Calculated properties

According to GGA-PBEsol, the (11-20) facet of LaRhGe in P63/mmc (4.2 Å thick layer) has a surface energy per unit area of 1.25 J m-2. At the r2SCAN meta-GGA level, a P_{N} center in Sr4CaB3N6 in Im-3m (1 in every 12 substituted) shows a density of electronic states g(E) within roughly 0.4 eV on either side of the Fermi level of 0.288 states/eV per atom.